Computed values

compound & symmetry & theory & total magnetic moment per atom [μ_B/atom] \\
\hline
hexagonal Lu$_{3}$Ru$_{3}$GeAs$_{2}$ & #189 & r²SCAN & 0.0 \\